We ran DFT-PBEsol on γ-TaNO (-0.5% [010] uniaxial strain) and found that its longest center-to-vertex distance in the Ta coordination polyhedron is 2.323 Å and its mean transverse normal strain is 0.150 %. We ran DFT-PBEsol on VTaO4 (space group Cmmm) (at 20 GPa) and found that its longest center-to-vertex distance in the Ta coordination polyhedron is 1.973 Å and its relative change in volume ΔV/V_0 is -7.135 %. When HfTa2TiSi4 (space group Pmmm) (at 20 GPa) is calculated with DFT-PBEsol, the longest center-to-vertex distance in the Ta coordination polyhedron is 2.897 Å and the relative change in volume ΔV/V_0 is -9.703 %. We ran PBE+D3(BJ) on SbTaS₄ (space group No. 8) (pressure: 1.5 GPa) and found that its longest center-to-vertex distance in the Ta coordination polyhedron is 2.497 Å and its relative change in volume ΔV/V_0 is -4.061 %. When Ta2O5 (space group Pmmn) (+1% biaxial strain in the (100) plane) is calculated with DFT-PBEsol, the longest center-to-vertex distance in the Ta coordination polyhedron is 2.216 Å and the (100) out-of-plane strain is -0.789 %. We ran DFT-PBEsol on Ta₂W₃ (space group No. 69) (-1% [100] uniaxial strain) and found that its longest center-to-vertex distance in the Ta coordination polyhedron is 3.311 Å and its mean transverse normal strain is 0.313 %. We ran DFT-PBEsol on InTaN₂O (space group No. 12) (pressure: 12 GPa) and found that its longest center-to-vertex distance in the Ta coordination polyhedron is 2.061 Å and its relative change in volume ΔV/V_0 is -5.145 %. When AsTaF₈ (space group No. 65) (pressure: 2 GPa) is calculated with PBE+D3(BJ), the longest center-to-vertex distance in the Ta coordination polyhedron is 1.952 Å and the relative change in volume ΔV/V_0 is -10.41 %. When Hf₂TaNbC₄ (space group No. 12) (ε_biax = -1% in the (001) plane) is calculated with DFT-PBE, the longest center-to-vertex distance in the Ta coordination polyhedron is 2.253 Å and the (001) out-of-plane strain is 0.493 %. We ran DFT (r2SCAN) on HfTi2TaSi8 (space group Pm) (at 8 GPa) and found that its longest center-to-vertex distance in the Ta coordination polyhedron is 2.771 Å and its relative change in volume ΔV/V_0 is -5.056 %. We ran DFT (r2SCAN) on TiTaAl2 (space group C2/m) (+1.5% uniaxial strain along [010]) and found that its longest center-to-vertex distance in the Ta coordination polyhedron is 2.888 Å. When aluminum tantalate (space group No. 12) (-0.75% [010] uniaxial strain) is calculated with DFT (r2SCAN), the longest center-to-vertex distance in the Ta coordination polyhedron is 2.280 Å and the mean transverse normal strain is 0.196 %.